{"formula": "Sc2Ti4O11", "sg": "C2/c", "xc": "Meep, on r2SCAN with the gap of HSE06", "efficiency η of a metalens zone (λ = 365 nm) [%]": 87}